Simulation summary

When ZnBeS<sub>2</sub> [No. 33] (temp. 300 K) is calculated with r2SCAN meta-GGA, the phonon frequency below which 50% of the heat is carried for a grain size of 100 nm is 74 1/cm and the phonon frequency below which 90% of the heat is carried for a grain size of 100 nm is 224 1/cm.
When Pr2O2S [P-3m1] (at 300 K) is calculated with r2SCAN meta-GGA, the phonon frequency below which 50% of the heat is carried for a grain size of 100 nm is 88 1/cm and the phonon frequency below which 90% of the heat is carried for a grain size of 100 nm is 175 1/cm.
When zirconium(IV) selenide [No. 166] (temp. 600 K) is calculated with r2SCAN+rVV10, the phonon frequency below which 50% of the heat is carried for a grain size of 100 nm is 58 1/cm and the phonon frequency below which 90% of the heat is carried for a grain size of 100 nm is 136 1/cm.
When AlSnSbO6 [P-31c] (at 600 K) is calculated with r2SCAN meta-GGA, the phonon frequency below which 50% of the heat is carried for a grain size of 100 nm is 121 1/cm and the phonon frequency below which 90% of the heat is carried for a grain size of 100 nm is 300 1/cm.